DFT results

GaCuSi₂As₄ (I4̄2m, #121), start: HSE06 by G0W0@HSE06 => minimum direct G0W0 band gap (HSE06 starting point) 0.87 eV, difference between the lowest direct and fundamental band gaps (E_dir − E_g) from G₀W₀ on top of HSE06 0.14 eV
SnPb₂O₆ (Pnnm, #58), start: HSE06 by G0W0@HSE06 => minimum direct G0W0 band gap (HSE06 starting point) 1.46 eV, difference between the lowest direct and fundamental band gaps (E_dir − E_g) from G₀W₀ on top of HSE06 0.00 eV
In2Se3 (Cm), start: HSE06 by G0W0@HSE06 => minimum direct G0W0 band gap (HSE06 starting point) 1.72 eV, difference between the lowest direct and fundamental band gaps (E_dir − E_g) from G₀W₀ on top of HSE06 0.22 eV [measured: In2Se3 (phase not stated): smallest direct gap = 1.42 eV (direct)]